Computed values

At the DFT-r2SCAN level, tetragonal Ca4PbTe5 (I4/mmm) (under an applied pressure of 1 GPa) (remark: without LO-TO splitting) shows a top optical phonon of 193 cm⁻¹.